Relaxed structures from a DFT study of interstitial O near the interface of amorphous HfO2 on amorphous InGa3Zn2O8

They can include metastable forms and reference structures, such as a clean host or a free molecule. Learned potentials proposed many of the starting structures, and made any amorphous part.

A periodic cell (Ga30Hf40In10O161Zn20), relaxed in r2SCAN:
261
Lattice="11 0 0 0 11 0 0 0 25.96" pbc="T T T"
Ga 1.06 4.906 0.004
O 6.256 8.381 0.047
O 0.66 1.375 0.389
Ga 1.794 9.358 0.529
O 4.454 5.734 0.736
O 10.418 5.908 0.748
O 0.554 7.985 0.731
O 4.266 10.978 0.659
O 3.417 8.45 0.923
Zn 4.722 1.868 0.979
O 9.314 5.045 1.007
In 9.758 2.623 1.178
O 7.684 10.027 1.254
O 1.786 5.506 1.647
Zn 7.314 0.914 1.663
Zn 7.074 7.948 1.801
In 9.749 9.847 1.819
O 7.015 5.852 1.855
O 0.979 10.327 1.913
Ga 1.359 1.274 2.136
Zn 5.583 4.537 2.065
Ga 4.477 9.769 2.098
O 3.106 2.028 2.191
O 6.112 2.6 2.161
Ga 0.434 6.769 2.268
O 9.027 7.833 2.332
O 9.365 0.869 2.446
O 0.534 3.023 2.442
In 3.409 6.771 2.462
Zn 2.56 3.844 2.708
Ga 8.635 5.38 2.788
O 8.737 3.522 2.888
O 5.188 8.077 2.873
O 5.737 0.048 2.993
O 1.613 7.837 3.172
O 4.159 4.907 3.39
O 10.47 5.725 3.462
O 3.284 10.153 3.459
Zn 3.995 1 3.707
Ga 1.438 9.659 3.733
Zn 7.292 2.676 3.763
Ga 0.12 4.059 3.947
O 10.276 9.658 4.017
O 1.131 0.728 4.05
In 10.031 0.824 4.481
O 8.133 6.054 4.457
In 9.032 7.968 4.479
Ga 6.685 10.615 4.48
O 1.844 4.33 4.58
Ga 5.389 7.854 4.722
O 7.055 8.855 4.711
O 7.951 0.965 4.944
O 3.422 6.925 4.871
O 10.283 2.92 5.108
O 6.428 3.563 5.18
Ga 3.431 5.071 5.182
O 3.607 1.927 5.293
Ga 7.103 5.158 5.645
O 1.594 9.343 5.607
O 5.791 6.413 5.762
O 5.826 0.219 5.996
In 1.831 1.179 6.03
Ga 2.719 8.038 6.14
Zn 4.93 2.862 6.268
O 9.719 7.875 6.447
O 4.535 8.691 6.362
O 10.758 0.311 6.548
Zn 10.964 9.316 6.668
Ga 7.402 1.082 6.79
Ga 10.426 3.37 6.866
O 3.975 4.522 6.878
Ga 4.701 10.372 7.143
O 10.512 5.128 7.311
O 7.901 5.171 7.325
O 2.997 0.007 7.425
O 1.02 2.589 7.364
Zn 5.616 7.268 7.442
O 6.264 2.295 7.604
O 9.044 2.295 7.592
Ga 9.098 6.598 7.619
O 2.015 7.422 7.722
O 8.282 10.736 7.791
Ga 9.9 0.613 8.214
O 7.382 7.638 8.233
Zn 0.913 5.872 8.28
O 5.75 10.383 8.639
In 7.656 3.579 8.701
O 0.362 9.815 8.661
Ga 4.168 4.66 8.807
O 4.528 6.65 8.91
Ga 7.426 9.404 8.871
Ga 2.166 10.317 8.922
Zn 1.771 2.626 9.044
Zn 5.443 1.513 9.214
O 3.76 2.848 9.165
O 10.183 6.893 9.21
Ga 2.834 7.379 9.461
O 5.979 4.604 9.608
O 2.354 5.45 9.607
O 3.444 9.164 9.583
O 1.941 0.751 10.003
O 9.898 0.994 10.046
Ga 10.698 8.679 10.014
O 7.162 2.023 10.107
O 8.929 9.322 10.137
In 6.319 6.623 10.195
O 8.855 4.145 10.452
O 6.417 8.816 10.5
O 1.319 7.831 10.601
Ga 9.549 5.857 10.68
Ga 4.853 9.871 10.68
O 4.832 0.692 10.821
O 1.129 3.129 10.776
Ga 8.302 0.908 11.025
Zn 0.472 0.433 11.157
In 3.301 1.985 11.231
O 8.143 6.845 11.193
Ga 1.839 4.794 11.422
Zn 7.217 3.454 11.558
O 3.54 4.017 11.692
O 10.971 5.314 11.689
Ga 7.949 8.787 11.702
O 5.071 6.677 11.872
O 0.066 9.593 11.864
In 10.263 3.135 12.022
O 7.696 10.66 12.228
O 4.498 9.345 12.39
O 8.341 2.088 12.511
Ga 4.731 5.055 12.531
Ga 1.126 8.036 12.495
O 10.958 1.281 12.828
O 2.107 6.318 12.815
O 2.793 0.922 12.938
O 6.247 4.134 12.975
Zn 5.688 8.047 13.188
O 1.281 3.711 13.336
O 10.581 7.396 13.405
O 7.591 8.226 13.398
Zn 10.359 10.394 13.477
Zn 3.454 10.212 13.634
O 9.705 4.189 13.814
Hf 0.25 5.511 13.872
Hf 7.415 0.802 14.09
Hf 1.54 1.924 14.108
O 2.097 8.614 14.058
O 4.306 5.235 14.379
Zn 8.919 7.42 14.54
O 5.724 2.024 14.701
Hf 3.182 6.921 14.701
O 8.92 10.665 14.749
Hf 5.763 4.018 15.039
O 4.923 7.936 14.968
O 0.543 10.814 15.048
O 6.12 10.609 15.244
O 8.46 2.128 15.344
O 1.67 5.664 15.358
O 3.017 2.414 15.495
O 3.303 10.562 15.527
O 7.36 5.055 15.588
O 10.088 5.939 15.619
O 0.371 2.219 15.755
Hf 9.161 4.066 15.819
Hf 9.942 0.847 16.111
Hf 4.606 0.973 16.107
Hf 1.57 9.463 16.147
O 7.957 7.837 16.172
Hf 6.184 8.861 16.399
O 2.706 7.672 16.589
O 10.998 8.109 16.689
O 5.42 3.968 17.017
Hf 1.842 2.992 17.146
O 10.983 4.127 17.071
Hf 0.704 6.212 17.073
O 5.497 7.208 17.549
O 10.153 10.383 17.498
O 5.982 1.226 17.579
O 8.463 4.285 17.731
Hf 9.153 8.494 17.733
Hf 6.882 5.655 17.779
O 9.535 1.835 17.884
O 3.527 1.877 17.88
O 4.956 9.746 17.868
O 7.518 9.713 17.855
O 2.163 10.082 17.893
O 2.216 4.833 17.998
Hf 3.709 8.101 18.414
O 1.075 1.775 18.55
O 8.26 6.86 18.699
Hf 5.311 2.857 18.777
Hf 10.078 3.657 18.905
O 10.777 5.779 18.905
O 1.681 7.525 18.965
Hf 6.433 10.951 19.173
Hf 10.092 0.415 19.254
Hf 2.72 0.495 19.302
O 6.098 4.796 19.394
O 10.162 8.45 19.531
O 3.864 6.477 19.658
O 6.958 2.119 19.764
Hf 1.818 5.629 19.896
O 4.678 0.934 19.97
O 3.308 9.438 20.064
O 8.363 10.815 20.092
O 0.811 10.802 20.176
O 0.775 3.902 20.294
O 8.909 4.543 20.302
O 9.897 2.087 20.443
O 4.224 3.437 20.41
Hf 9.49 6.52 20.457
Hf 1.003 8.783 20.474
O 6.151 9.716 20.855
O 2.424 1.584 21.114
Hf 4.797 5.322 21.137
O 0.447 6.811 21.249
Hf 7.657 3.237 21.275
O 8.078 7.681 21.341
Hf 0.621 2.282 21.488
O 2.7 5.578 21.718
Hf 8.074 9.631 21.777
Hf 4.418 9.034 21.856
O 10.23 9.536 21.877
Hf 4.266 1.997 21.983
O 6.691 4.902 21.956
O 5.312 7.156 22.021
O 2.345 8.452 22.091
O 6.285 2.128 22.483
O 9.186 5.768 22.541
O 4.324 10.949 22.52
O 8.802 2.753 22.883
O 4.314 3.964 22.87
Hf 7.248 6.653 22.988
Hf 1.707 6.779 23.017
O 0.577 3.462 23.08
O 0.456 0.953 23.202
O 7.098 8.725 23.431
O 8.624 10.772 23.477
Hf 10.629 10.217 23.675
Hf 9.747 4.315 23.791
O 0.374 8.288 23.835
O 3.214 1.69 23.979
O 4.267 8.905 24.024
Hf 7.155 2.228 24.398
O 0.37 5.831 24.395
O 3.12 6.337 24.393
O 5.827 5.973 24.513
Hf 3.955 10.849 24.554
O 6.13 0.314 24.745
Hf 1.321 2.152 24.663
Hf 4.255 4.479 24.749
O 7.961 4.082 24.79
O 8.422 6.817 24.806
O 1.948 10.335 24.955
Hf 7.472 9.879 25.112
Hf 10.24 7.467 25.225
O 5.46 2.979 25.404
O 2.441 3.788 25.423
Hf 4.617 7.437 25.383
O 10.777 3.539 25.479
O 9.634 9.475 25.462
Zn 7.377 5.536 25.922
O 8.27 1.556 25.953

A periodic cell (Ga30Hf40In10O161Zn20), relaxed in r2SCAN:
261
Lattice="11 0 0 0 11 0 0 0 25.96" pbc="T T T"
O 6.275 8.436 -0.002
Ga 0.876 4.844 0.18
O 0.657 1.326 0.372
Ga 1.812 9.358 0.541
O 4.25 10.996 0.641
O 4.522 5.656 0.704
O 0.488 8.102 0.836
Zn 4.775 1.874 0.936
O 10.305 5.823 0.946
O 3.44 8.457 0.899
In 9.781 2.415 1.086
O 7.75 9.998 1.315
O 1.872 5.542 1.641
Zn 7.307 0.876 1.708
O 7.278 5.5 1.741
Zn 7.104 8.235 1.831
In 9.847 9.809 1.805
O 1.044 10.379 1.929
Ga 1.447 1.279 2.132
O 3.183 2.057 2.144
O 6.238 2.585 2.143
Zn 5.522 4.431 2.069
Ga 4.395 9.843 2.124
Ga 0.582 6.805 2.256
O 9.068 7.73 2.324
O 0.627 3.03 2.351
O 6.421 6.539 2.399
O 9.35 0.857 2.471
In 3.522 6.748 2.533
O 9.035 3.72 2.6
Ga 9.041 5.628 2.574
Zn 2.557 3.846 2.679
O 5.766 0.072 2.959
O 4.968 8.26 3.027
O 1.767 7.907 3.131
O 4.144 4.832 3.402
O 3.257 10.359 3.463
Zn 7.606 2.918 3.601
O 10.722 5.803 3.56
Zn 4.118 1.128 3.688
Ga 1.499 9.688 3.753
Ga 0.113 4.013 3.871
O 10.334 9.634 3.963
O 1.141 0.799 4.074
O 8.359 5.987 4.361
Ga 6.749 10.672 4.436
In 10.073 0.789 4.52
In 9.111 7.943 4.49
O 1.832 4.083 4.624
O 7.161 8.904 4.588
Ga 5.524 7.931 4.729
O 8.015 0.974 4.94
O 3.336 6.751 4.943
O 10.179 2.956 5.047
O 6.612 3.582 5.056
Ga 3.357 4.933 5.208
O 3.733 2.018 5.282
Ga 7.239 5.201 5.529
O 1.62 9.291 5.601
O 5.933 6.464 5.685
O 5.875 0.188 5.967
In 1.927 1.31 5.988
Ga 2.725 7.961 6.127
Zn 5.115 2.938 6.181
O 4.554 8.656 6.32
O 9.728 7.916 6.475
O 10.814 0.325 6.559
Zn 0.026 9.32 6.702
Ga 7.447 1.07 6.768
Ga 10.435 3.398 6.807
O 4.092 4.519 6.873
Ga 4.718 10.349 7.095
O 1.056 2.666 7.316
O 10.518 5.145 7.307
O 7.912 5.188 7.279
O 3.024 0.029 7.373
Zn 5.627 7.175 7.408
O 6.324 2.302 7.566
O 9.094 2.306 7.585
Ga 9.107 6.611 7.62
O 2.005 7.437 7.74
O 8.313 10.738 7.789
Ga 9.928 0.622 8.212
O 7.381 7.634 8.229
Zn 0.91 5.879 8.299
O 5.763 10.392 8.596
In 7.692 3.594 8.671
O 0.383 9.829 8.671
Ga 4.194 4.646 8.804
O 4.535 6.641 8.896
Ga 7.431 9.406 8.853
Ga 2.193 10.342 8.879
Zn 1.76 2.645 9.028
Zn 5.46 1.508 9.168
O 3.766 2.844 9.16
O 10.191 6.903 9.216
Ga 2.841 7.386 9.458
O 6.007 4.606 9.601
O 2.362 5.452 9.609
O 3.453 9.176 9.561
O 1.95 0.769 9.971
O 9.909 1.001 10.047
Ga 10.712 8.692 10.019
O 7.171 2.031 10.077
O 8.935 9.325 10.131
In 6.325 6.635 10.184
O 8.86 4.157 10.442
O 6.416 8.83 10.485
O 1.332 7.836 10.607
Ga 9.551 5.869 10.681
Ga 4.851 9.877 10.674
O 4.847 0.697 10.79
O 1.125 3.135 10.766
Ga 8.301 0.918 11.01
Zn 0.492 0.448 11.147
In 3.319 1.989 11.208
O 8.143 6.854 11.192
Ga 1.841 4.795 11.423
Zn 7.199 3.461 11.529
O 3.545 4.021 11.688
O 10.972 5.322 11.691
Ga 7.946 8.799 11.69
O 5.075 6.685 11.863
O 0.082 9.608 11.86
In 10.255 3.142 12.011
O 7.688 10.673 12.214
O 4.493 9.356 12.386
O 8.334 2.099 12.495
Ga 4.734 5.065 12.525
Ga 1.135 8.045 12.498
O 10.969 1.294 12.822
O 2.108 6.327 12.824
O 2.802 0.938 12.927
O 6.244 4.132 12.97
Zn 5.684 8.057 13.189
O 1.291 3.73 13.328
O 10.584 7.41 13.406
O 7.587 8.241 13.386
Zn 10.366 10.41 13.466
Zn 3.451 10.222 13.636
O 9.711 4.191 13.814
Hf 0.246 5.522 13.872
Hf 7.409 0.806 14.079
Hf 1.551 1.946 14.095
O 2.1 8.621 14.066
O 4.303 5.243 14.374
Zn 8.918 7.451 14.534
O 5.72 2.026 14.695
Hf 3.177 6.923 14.707
O 8.918 10.676 14.731
Hf 5.752 4.02 15.036
O 4.915 7.945 14.969
O 0.534 10.805 15.05
O 8.457 2.136 15.333
O 6.119 10.615 15.261
O 1.661 5.668 15.367
O 3.02 2.435 15.495
O 3.303 10.572 15.531
O 7.341 5.062 15.592
O 10.075 5.951 15.617
O 0.381 2.213 15.748
Hf 9.144 4.08 15.812
Hf 9.937 0.852 16.098
Hf 4.599 0.989 16.104
O 7.951 7.877 16.159
Hf 1.564 9.464 16.15
Hf 6.167 8.863 16.417
O 2.698 7.671 16.601
O 10.994 8.112 16.702
O 5.411 3.947 17.021
Hf 1.826 2.994 17.147
O 10.963 4.126 17.065
Hf 0.691 6.213 17.081
O 5.479 7.184 17.547
O 10.124 10.386 17.491
O 5.95 1.208 17.599
O 8.444 4.275 17.726
Hf 9.137 8.495 17.738
Hf 6.856 5.631 17.796
O 9.521 1.84 17.874
O 3.497 1.877 17.886
O 4.944 9.711 17.919
O 7.496 9.703 17.888
O 2.15 10.093 17.894
O 2.191 4.827 18.012
Hf 3.688 8.078 18.428
O 1.044 1.777 18.554
O 8.244 6.849 18.683
Hf 5.281 2.843 18.789
Hf 10.058 3.653 18.903
O 10.757 5.769 18.91
O 1.659 7.513 18.984
Hf 10.081 0.424 19.24
Hf 6.412 10.94 19.203
Hf 2.682 0.498 19.311
O 6.087 4.768 19.416
O 10.141 8.442 19.541
O 3.841 6.454 19.67
O 6.923 2.098 19.782
Hf 1.788 5.622 19.921
O 4.635 0.931 19.982
O 3.261 9.417 20.089
O 8.368 10.81 20.104
O 0.779 10.793 20.18
O 0.74 3.897 20.317
O 8.872 4.535 20.287
O 4.191 3.441 20.421
Hf 9.47 6.511 20.448
O 9.86 2.085 20.452
Hf 0.974 8.774 20.509
O 6.144 9.746 20.913
O 2.374 1.6 21.125
Hf 4.751 5.32 21.172
Hf 7.611 3.256 21.271
O 0.414 6.792 21.27
O 8.056 7.692 21.31
Hf 0.566 2.279 21.514
O 2.666 5.593 21.748
Hf 8.108 9.637 21.788
Hf 4.379 9.04 21.854
O 10.273 9.466 21.926
Hf 4.219 2.009 21.989
O 6.65 4.905 21.98
O 5.304 7.18 21.997
O 2.284 8.443 22.15
O 6.235 2.134 22.494
O 9.14 5.748 22.512
O 4.241 10.956 22.513
O 8.708 2.803 22.921
O 4.254 3.969 22.888
Hf 7.234 6.691 22.945
O 0.488 3.467 23.11
Hf 1.637 6.766 23.076
O 0.433 0.928 23.218
O 7.176 8.732 23.461
O 8.671 10.768 23.472
Hf 10.669 10.144 23.733
Hf 9.68 4.353 23.845
O 3.18 1.708 24.01
O 0.324 8.195 23.968
O 4.28 8.902 24.01
Hf 7.115 2.209 24.393
O 5.787 5.985 24.449
O 3.101 6.363 24.415
O 0.305 5.785 24.506
Hf 3.923 10.845 24.541
O 6.074 0.322 24.695
Hf 1.281 2.165 24.652
Hf 4.132 4.485 24.778
O 8.421 6.665 24.784
O 1.916 10.285 24.931
O 8.035 3.957 25.027
Hf 7.502 9.959 25.113
O 5.438 3.012 25.393
Hf 10.182 7.348 25.396
Hf 4.628 7.465 25.386
O 10.68 3.486 25.51
O 2.327 3.816 25.455
O 9.603 9.426 25.491
Zn 7.166 5.493 25.767
O 8.225 1.306 25.877

A periodic cell (Ga30Hf40In10O161Zn20, charge +1, net moment 1 μB), relaxed in r2SCAN:
261
Lattice="11 0 0 0 11 0 0 0 25.96" pbc="T T T"
O 6.281 8.393 0.045
Ga 0.875 4.836 0.181
O 0.643 1.329 0.39
Ga 1.803 9.353 0.543
O 4.237 10.979 0.645
O 4.546 5.644 0.701
Zn 4.759 1.854 0.924
O 0.437 8.129 0.881
O 3.427 8.433 0.88
O 10.306 5.829 0.972
In 9.767 2.405 1.085
O 7.724 9.985 1.329
O 1.883 5.541 1.629
Zn 7.293 0.87 1.713
O 7.293 5.493 1.699
Zn 7.074 8.239 1.84
In 9.852 9.793 1.801
O 1.078 10.382 1.94
Zn 5.484 4.371 2.006
Ga 1.44 1.292 2.14
O 6.227 2.577 2.133
Ga 4.408 9.842 2.123
O 3.187 2.054 2.16
Ga 0.608 6.794 2.265
O 8.967 7.734 2.311
O 0.631 3.049 2.379
O 6.487 6.47 2.355
O 9.346 0.834 2.46
In 3.538 6.761 2.481
O 8.985 3.701 2.575
Ga 9.067 5.599 2.573
Zn 2.581 3.853 2.693
O 5.066 8.243 2.949
O 5.771 0.084 2.964
O 1.795 7.892 3.133
O 4.183 4.872 3.384
O 3.299 10.303 3.506
Zn 7.587 2.899 3.617
O 10.72 5.815 3.569
Zn 4.106 1.106 3.709
Ga 1.512 9.68 3.749
Ga 0.17 4.038 3.911
O 10.322 9.607 3.942
O 1.148 0.785 4.072
O 8.335 5.971 4.327
In 10.076 0.782 4.511
In 9.063 7.942 4.493
Ga 6.744 10.672 4.452
O 1.887 4.196 4.613
O 7.121 8.899 4.592
Ga 5.445 7.928 4.736
O 8.017 0.985 4.929
O 3.457 6.845 4.919
O 10.212 2.962 5.043
O 6.591 3.576 5.06
Ga 3.433 5.007 5.196
O 3.703 2.011 5.289
Ga 7.241 5.188 5.533
O 1.612 9.293 5.596
O 5.971 6.483 5.684
O 5.877 0.215 5.976
In 1.916 1.264 6.01
Ga 2.747 7.996 6.139
Zn 5.09 2.923 6.194
O 4.568 8.682 6.346
O 10.811 0.314 6.546
O 9.723 7.905 6.461
Zn 0.019 9.305 6.702
Ga 7.461 1.093 6.771
Ga 10.437 3.394 6.815
O 4.116 4.549 6.861
Ga 4.736 10.372 7.118
O 1.052 2.648 7.318
O 10.528 5.142 7.305
O 7.926 5.183 7.272
O 3.027 0.015 7.384
Zn 5.655 7.178 7.412
O 6.323 2.314 7.572
O 9.087 2.3 7.572
Ga 9.112 6.61 7.625
O 2.021 7.432 7.728
O 8.317 10.737 7.775
Ga 9.933 0.613 8.209
O 7.4 7.635 8.234
Zn 0.918 5.877 8.3
O 5.776 10.409 8.619
In 7.697 3.601 8.678
O 0.386 9.829 8.663
Ga 4.205 4.659 8.805
O 4.548 6.651 8.893
Ga 7.445 9.41 8.854
Ga 2.196 10.338 8.894
Zn 1.768 2.651 9.025
O 3.775 2.854 9.147
Zn 5.463 1.535 9.181
O 10.201 6.903 9.213
Ga 2.852 7.388 9.456
O 6.014 4.615 9.602
O 2.373 5.459 9.604
O 3.465 9.178 9.565
O 1.952 0.773 9.972
O 9.913 1.005 10.039
Ga 10.719 8.694 10.02
O 7.176 2.039 10.081
O 8.945 9.331 10.126
In 6.332 6.641 10.193
O 8.868 4.161 10.441
O 6.428 8.831 10.484
O 1.341 7.841 10.602
Ga 9.559 5.872 10.682
Ga 4.87 9.89 10.662
O 4.845 0.712 10.791
O 1.143 3.139 10.765
Ga 8.31 0.924 11.011
Zn 0.493 0.45 11.146
In 3.311 2 11.215
O 8.154 6.861 11.195
Ga 1.85 4.804 11.423
Zn 7.211 3.469 11.539
O 3.556 4.033 11.68
O 10.98 5.324 11.689
Ga 7.958 8.806 11.688
O 5.073 6.702 11.866
O 0.083 9.608 11.856
In 10.265 3.146 12.014
O 7.699 10.675 12.212
O 4.523 9.388 12.386
O 8.34 2.103 12.496
Ga 4.738 5.076 12.527
Ga 1.138 8.047 12.496
O 10.971 1.296 12.819
O 2.112 6.33 12.822
O 2.805 0.939 12.93
O 6.251 4.149 12.971
Zn 5.688 8.069 13.186
O 1.292 3.729 13.328
O 10.588 7.412 13.405
O 7.59 8.243 13.383
Zn 10.366 10.411 13.465
Zn 3.453 10.225 13.636
O 9.712 4.196 13.812
Hf 0.249 5.524 13.872
Hf 7.41 0.809 14.081
Hf 1.551 1.945 14.099
O 2.109 8.627 14.059
O 4.303 5.247 14.373
Zn 8.926 7.457 14.537
O 5.721 2.032 14.69
Hf 3.179 6.926 14.707
O 8.918 10.676 14.731
Hf 5.752 4.024 15.033
O 4.918 7.953 14.963
O 0.533 10.806 15.049
O 8.457 2.138 15.333
O 6.119 10.619 15.264
O 1.662 5.671 15.367
O 3.02 2.441 15.495
O 3.303 10.576 15.533
O 7.34 5.068 15.595
O 10.075 5.955 15.616
O 0.382 2.211 15.753
Hf 9.142 4.085 15.81
Hf 9.935 0.853 16.099
Hf 4.596 0.997 16.098
Hf 1.563 9.468 16.149
O 7.951 7.885 16.157
Hf 6.166 8.867 16.418
O 2.698 7.676 16.6
O 10.993 8.116 16.702
O 5.41 3.947 17.02
Hf 1.824 2.997 17.147
O 10.96 4.129 17.063
Hf 0.688 6.215 17.078
O 5.476 7.183 17.541
O 10.122 10.388 17.494
O 5.941 1.206 17.602
O 8.443 4.276 17.727
Hf 9.137 8.499 17.736
Hf 6.854 5.631 17.792
O 9.515 1.841 17.878
O 3.491 1.878 17.886
O 4.946 9.706 17.933
O 7.496 9.708 17.89
O 2.146 10.097 17.896
O 2.187 4.828 18.015
Hf 3.688 8.075 18.423
O 1.038 1.787 18.564
O 8.242 6.852 18.682
Hf 5.275 2.845 18.783
Hf 10.054 3.654 18.899
O 10.756 5.77 18.913
O 1.656 7.513 18.987
Hf 10.07 0.425 19.242
Hf 6.402 10.937 19.2
Hf 2.667 0.504 19.307
O 6.081 4.768 19.416
O 10.138 8.443 19.545
O 3.839 6.455 19.669
O 6.913 2.095 19.784
Hf 1.785 5.62 19.919
O 4.623 0.93 19.988
O 3.25 9.411 20.092
O 8.359 10.807 20.113
O 0.768 10.792 20.183
O 0.731 3.902 20.33
O 8.864 4.536 20.284
O 4.178 3.442 20.412
Hf 9.466 6.512 20.439
O 9.846 2.087 20.459
Hf 0.973 8.774 20.505
O 6.136 9.748 20.925
O 2.36 1.599 21.133
Hf 4.749 5.317 21.159
Hf 7.615 3.249 21.265
O 0.407 6.795 21.276
O 8.05 7.694 21.312
Hf 0.553 2.284 21.517
O 2.664 5.6 21.75
Hf 4.37 9.037 21.84
Hf 8.095 9.639 21.791
O 10.256 9.466 21.939
Hf 4.213 1.999 21.967
O 6.645 4.897 21.978
O 5.303 7.179 21.993
O 2.274 8.445 22.164
O 6.229 2.125 22.495
O 9.136 5.74 22.51
O 4.22 10.949 22.512
O 8.699 2.8 22.929
O 4.244 3.956 22.875
Hf 7.232 6.681 22.926
O 0.475 3.465 23.123
Hf 1.621 6.766 23.069
O 0.417 0.926 23.228
O 7.178 8.715 23.489
O 8.648 10.774 23.483
Hf 10.655 10.142 23.737
Hf 9.671 4.351 23.851
O 3.169 1.708 24.021
O 0.314 8.194 23.991
O 4.289 8.901 24.011
Hf 7.11 2.185 24.382
O 5.768 5.974 24.426
O 3.088 6.351 24.425
O 0.298 5.785 24.523
Hf 3.905 10.846 24.533
O 6.053 0.31 24.698
Hf 1.267 2.158 24.657
Hf 4.115 4.461 24.754
O 8.422 6.618 24.787
O 1.903 10.281 24.935
O 8.039 3.913 25.055
Hf 7.494 9.959 25.113
O 5.432 3.007 25.392
Hf 10.166 7.34 25.406
Hf 4.611 7.452 25.351
O 10.672 3.486 25.524
O 2.321 3.805 25.46
O 9.579 9.418 25.498
Zn 7.131 5.447 25.715
O 8.204 1.261 25.886
